DFT results

According to r2SCAN+rVV10, a surface Ir atom (bonded to O and 9 Ir, and to Sn of the adsorbate; 1.2 Å below the adsorbate-free surface's top heavy atom; one of 3 alike) beside reacted SnCl4 (split into ClSn (on Ir) and 3 × Cl (on Ir)) on (111) surface of iridium with 25% of its fcc hollows occupied by oxygen in a 2×2 superstructure (coverage 0.98 per nm²) (remark: other products may be lower) has an Ir-O bond distance of 2.07 Å, a min. Ir-Ir bond distance of 2.68 Å, a largest bond length d(Ir–Ir) of 2.81 Å and an Ir–Sn bond length to the adsorbate of 2.72 Å.